Formula  Space group  System  Theory  Result
Sc2CoGaGe  C2/m  -4.5% uniaxial strain along [100], other dimensions held  r2SCAN  mean distance to the nearest neighbour 2.474 Å; shortest distance from Co to its first shell of neighbours 2.335 Å; longest distance from Co to its first shell of neighbours 2.495 Å
hexagonal TaB₂  -  under uniaxial strain of +3.6% in the [11-20] direction, other dimensions fixed  r2SCAN  mean distance to the nearest neighbour 1.996 Å; shortest distance from Ta to its first shell of neighbours 2.439 Å; longest distance from Ta to its first shell of neighbours 2.469 Å
Mn₂Sn  P-62m, #189  at the lattice parameters of Mn₂Ge  PBEsol  mean distance to the nearest neighbour 2.447 Å; mean distance from the Sn site to its 9 nearest neighbours 2.492 Å
FeS  P6₃/mmc, #194  at the lattice parameters of VS  r2SCAN  mean distance to the nearest neighbour 2.379 Å; mean distance from the Fe site to its 6 nearest neighbours 2.379 Å
NbRuO₄  Cmmm, #65  at the lattice parameters of NbGeO₄  r2SCAN  mean distance to the nearest neighbour 1.958 Å; mean distance from the Ru site to its 6 nearest neighbours 1.977 Å
ScNbRuIn  P4mm, #99  under uniaxial strain of +1.6% in the [100] direction, other dimensions fixed  r2SCAN  mean distance to the nearest neighbour 2.813 Å; shortest distance from Nb to its first shell of neighbours 2.692 Å; longest distance from Nb to its first shell of neighbours 2.692 Å
SnC₂O₄  C2/c, #15  -1.5% equibiaxial strain in (001), other strain components zero  r²SCAN+rVV10  mean distance to the nearest neighbour 1.399 Å; shortest distance from Sn to its first shell of neighbours 2.250 Å; longest distance from Sn to its first shell of neighbours 2.373 Å
HfTi₃Si₂C₆  P3m1, #156  under uniaxial strain of +2.4% in the [11-20] direction, other dimensions fixed  PBEsol  mean distance to the nearest neighbour 1.978 Å; shortest distance from Si to its first shell of neighbours 1.865 Å; longest distance from Si to its first shell of neighbours 1.999 Å